gas-phase DEA reaction CoS2 + e⁻ → CoS + S⁻ by B2GP-PLYP-D3(BJ)//ωB97X-D3(BJ) (remark: not checked against measurements; a ground state's spin is unsure) → thermodynamic energy threshold E_thr at 0 K 0.55 eV
reaction BCl2(PH3)(g) + e⁻ → BCl2⁻(g) + PH3(g) by PBE0-D3(BJ)//ωB97X-D3(BJ) (remark: not checked against measurements) → thermodynamic energy threshold E_thr at 0 K -0.14 eV
gas-phase ion-pair dissociation e⁻ + ReH2 → ReH⁺ + H⁻ + e⁻ by ωB97M-V//ωB97X-D3(BJ) (remark: not checked against measurements; a ground state's spin is unsure) → thermodynamic energy threshold E_thr at 0 K 9.33 eV
the gas-phase ion-pair formation e⁻ + SiMeBr3 → SiMeBr2⁺ + Br⁻ + e⁻ by r2SCAN-D4//ωB97X-D3(BJ) (remark: not checked against measurements) → thermodynamic energy threshold E_thr at 0 K 7.77 eV
gas-phase reaction e + Ge(O)H2 → Ge(O)H + H⁺ + 2e by ωB97M-V//ωB97X-D3(BJ) (remark: not checked against measurements) → thermodynamic energy threshold E_thr at 0 K 16.32 eV
gas-phase DEA reaction CFClBrI + e⁻ → CClBrI + F⁻ by B2GP-PLYP-D3(BJ)//ωB97X-D3(BJ) (remark: not checked against measurements) → thermodynamic energy threshold E_thr at 0 K 0.92 eV
Cl-loss channel forming Ta(OH)⁻ in DEA to gaseous TaCl(OH) by ωB97M-V//ωB97X-D3(BJ) (remark: not checked against measurements; a ground state's spin is unsure) → thermodynamic energy threshold E_thr at 0 K 4.58 eV
the gas-phase dissociative electron attachment e⁻ + SiHEt → SiEt⁻ + H by ωB97M-V//ωB97X-D3(BJ) (remark: not checked against measurements) → thermodynamic energy threshold E_thr at 0 K 2.50 eV
dipolar dissociation (DD) channel e⁻ + AlH(OSiH3) → [SiH3O]⁻ + [AlH]⁺ + e⁻ (gas phase) by CCSD(T)//ωB97X-D3(BJ) (remark: not checked against measurements) → thermodynamic energy threshold E_thr at 0 K 9.37 eV
the gas-phase ion-pair formation e⁻ + MnH(CO)5 → MnH(CO)4⁻ + CO⁺ + e⁻ by r2SCAN-D4//ωB97X-D3(BJ) (remark: not checked against measurements) → thermodynamic energy threshold E_thr at 0 K 13.36 eV
gas-phase dissociative ionization e⁻ + InMe(OMe)2 → In(OMe)2⁺ + CH3 + 2 e⁻ by r2SCAN-D4//ωB97X-D3(BJ) (remark: not checked against measurements) → thermodynamic energy threshold E_thr at 0 K 9.76 eV
gas-phase ion-pair dissociation e⁻ + RuFCl3 → RuFCl2⁺ + Cl⁻ + e⁻ by ωB97M-V//ωB97X-D3(BJ) (remark: not checked against measurements; a ground state's spin is unsure) → thermodynamic energy threshold E_thr at 0 K 8.70 eV
the gas-phase dissociative ionization e⁻ + imidazole → C3H3N2 (SMILES C1=CN=C[N]1) + H⁺ + 2 e⁻ by PBE0-D3(BJ)//ωB97X-D3(BJ) → thermodynamic energy threshold E_thr at 0 K 17.67 eV
gas-phase ion-pair formation e⁻ + EtCOOH → C2H5⁺ + HOCO⁻ + e⁻, parent molecule: propionic acid by CCSD(T)//ωB97X-D3(BJ) (remark: not checked against measurements) → thermodynamic energy threshold E_thr at 0 K 10.60 eV
reaction InF(NH2)2(g) + e⁻ → InF(NH2)⁻(g) + NH2(g) by PBE0-D3(BJ)//ωB97X-D3(BJ) (remark: not checked against measurements) → thermodynamic energy threshold E_thr at 0 K 0.55 eV
gas-phase electron-impact dissociative ionization e + AsF2 → AsF⁺ + F + 2e by ωB97M-V//ωB97X-D3(BJ) (remark: not checked against measurements) → thermodynamic energy threshold E_thr at 0 K 13.81 eV